Hf₄PdCd (space group C2/m) | PBE | lattice constant a: 12.26 Å | lattice constant b: 3.243 Å | lattice constant c: 6.501 Å | density: 12.41 g/cm³ | mean distance to the nearest neighbour: 2.978 Å | β of the conventional cell: 105.0 °
spinel zinc gallium oxide (space group Fd3̄m), neutral vacancy on the O sublattice (V(O)), supercell size: 28 atoms, reference: pure elements | SevenNet-l3i5+D3(BJ) (machine-learned potential) | defect formation energy: 5.40 eV
NiTeSe (space group P3m1), (112̄0) facet, film 7.4 angstroms in thickness | PBEsol | mean distance to the nearest neighbour: 2.365 Å | distance between the film's outermost nuclei: 5.840 Å | shortest distance between two atoms: 2.293 Å
NiMg (space group Pm3̄m), (110) facet, film 8.5 angstroms in thickness | LDA | work function: 3.76 eV